First-principles data

1. Ag$_4$Au (No. 12): r²SCAN average net Bader charge per Ag atom 0.08 e, average net Bader charge per Au atom -0.30 e
2. Co$_2$ZrIn (No. 225): r²SCAN average net Bader charge per Co atom -0.68 e, average net Bader charge per Zr atom 1.42 e, average net Bader charge per In atom -0.05 e
3. ScZrSi (No. 129): r²SCAN average net Bader charge per Sc atom 1.53 e, average net Bader charge per Zr atom 0.60 e, average net Bader charge per Si atom -2.13 e
4. CsRaVSe$_4$ (No. 11): r2SCAN+rVV10 average net Bader charge per Cs atom 0.82 e, average net Bader charge per Ra atom 1.50 e, average net Bader charge per V atom 1.43 e, average net Bader charge per Se atom -0.93 e
5. KAsH2 (Pmmn): r²SCAN average net Bader charge per K atom 0.82 e, average net Bader charge per As atom -0.17 e, average net Bader charge per H atom -0.32 e
6. MoFe$_2$Ge$_3$ (No. 26): r²SCAN average net Bader charge per Mo atom 0.41 e, average net Bader charge per Fe atom 0.20 e, average net Bader charge per Ge atom -0.27 e
7. HfZr2P (Cmcm): r²SCAN average net Bader charge per Hf atom 0.60 e, average net Bader charge per Zr atom 0.69 e, average net Bader charge per P atom -1.98 e
8. ordered HfPdAgIn$_{0.5}$Al$_{0.5}$ (No. 115): r²SCAN average net Bader charge per Hf atom 1.66 e, average net Bader charge per Pd atom -1.41 e, average net Bader charge per Ag atom -0.86 e, average net Bader charge per In atom 0.12 e, average net Bader charge per Al atom 1.10 e
9. YbPdCu4 (F-43m): r²SCAN average net Bader charge per Yb atom 1.42 e, average net Bader charge per Pd atom -0.63 e, average net Bader charge per Cu atom -0.20 e
10. Ti$_8$Pt$_7$Al$_{15}$ (No. 44): r²SCAN average net Bader charge per Ti atom 1.13 e, average net Bader charge per Pt atom -4.33 e, average net Bader charge per Al atom 1.42 e
11. Ba$_3$Ca$_2$Au$_2$ (No. 12): r²SCAN average net Bader charge per Ba atom 0.93 e, average net Bader charge per Ca atom 0.74 e, average net Bader charge per Au atom -2.13 e
12. CsLaO$_2$ (No. 194): r²SCAN average net Bader charge per Cs atom 0.78 e, average net Bader charge per La atom 2.06 e, average net Bader charge per O atom -1.42 e
13. Li3AgPu2S6 (C2/m): r²SCAN average net Bader charge per Li atom 0.91 e, average net Bader charge per Ag atom 0.50 e, average net Bader charge per Pu atom 1.95 e, average net Bader charge per S atom -1.19 e
14. Na$_4$Np$_3$TaN$_8$ (No. 166): r²SCAN average net Bader charge per Na atom 0.85 e, average net Bader charge per Np atom 2.20 e, average net Bader charge per Ta atom 2.55 e, average net Bader charge per N atom -1.57 e
15. Ba3GdFe2O9 (P3m1): r2SCAN+U average net Bader charge per Ba atom 1.60 e, average net Bader charge per Gd atom 2.09 e, average net Bader charge per Fe atom 1.95 e, average net Bader charge per O atom -1.20 e
16. Ag5Co2F12 (C2/m): r2SCAN+U average net Bader charge per Ag atom 0.93 e, average net Bader charge per Co atom 1.92 e, average net Bader charge per F atom -0.71 e
17. KPdHfF$_7$ (No. 52): r²SCAN average net Bader charge per K atom 0.92 e, average net Bader charge per Pd atom 1.37 e, average net Bader charge per Hf atom 2.91 e, average net Bader charge per F atom -0.74 e
18. K5RbTe3 (C2/c): r2SCAN+rVV10 average net Bader charge per Rb atom 0.74 e, average net Bader charge per K atom 0.78 e, average net Bader charge per Te atom -1.54 e
19. Cu12Zn3Ge (P4/mmm): r²SCAN average net Bader charge per Cu atom -0.05 e, average net Bader charge per Zn atom 0.23 e, average net Bader charge per Ge atom -0.10 e
20. ScZr$_2$Al (No. 123): r²SCAN average net Bader charge per Sc atom 1.15 e, average net Bader charge per Zr atom 0.18 e, average net Bader charge per Al atom -1.50 e
21. ordered Mg$_{0.5}$Zn$_{0.5}$Al$_2$ (No. 36): r²SCAN average net Bader charge per Mg atom 1.55 e, average net Bader charge per Zn atom -0.78 e, average net Bader charge per Al atom -0.19 e
22. BaSrMgAg (Amm2): r²SCAN average net Bader charge per Ba atom 1.03 e, average net Bader charge per Sr atom 1.14 e, average net Bader charge per Mg atom -0.25 e, average net Bader charge per Ag atom -1.92 e
23. BaAuVTe$_3$ (No. 11): r2SCAN+rVV10 average net Bader charge per Ba atom 1.38 e, average net Bader charge per Au atom -0.28 e, average net Bader charge per V atom 1.18 e, average net Bader charge per Te atom -0.76 e
24. Sc$_3$InC$_2$ (No. 194): r²SCAN average net Bader charge per Sc atom 1.67 e, average net Bader charge per In atom -0.67 e, average net Bader charge per C atom -2.17 e